Simulation summary

monoclinic InIrO [No. 14] | r2SCAN | magnetic moment per atom 0.00 μB per atom
tetragonal Cu₃CdSbS₅ [No. 81] | r²SCAN+rVV10 | magnetic moment per atom 0.00 μB per atom
Co2Sb2O5 [P21/c] | r²SCAN+U+rVV10 | magnetic moment per atom 0.00 μB per atom
rhombohedral MgBeWMoN₄ [No. 160] | r2SCAN | magnetic moment per atom 0.00 μB per atom
orthorhombic CaAl₄As₄S [No. 25] | r2SCAN | magnetic moment per atom 0.00 μB per atom
orthorhombic YIrO₄ [No. 29] | r2SCAN | magnetic moment per atom 0.00 μB per atom
LiBeTiF7 [R3] | r2SCAN | magnetic moment per atom 0.00 μB per atom
CuRu2OI6 [Pc] | r²SCAN+rVV10 (remark: the magnetic order is undecided) | magnetic moment per atom 0.08 μB per atom
monoclinic Ni₅B₃ [No. 5] | r2SCAN | magnetic moment per atom 0.00 μB per atom
monoclinic CoGa₂Se₃ [No. 12] | r²SCAN+rVV10 | magnetic moment per atom 0.00 μB per atom
tetragonal MnNb₆O₄ [No. 123] | PBEsol | magnetic moment per atom 0.00 μB per atom
tetragonal Ag₂CuPO₄ [No. 129] | r²SCAN+rVV10 (remark: the magnetic order is undecided) | magnetic moment per atom 0.01 μB per atom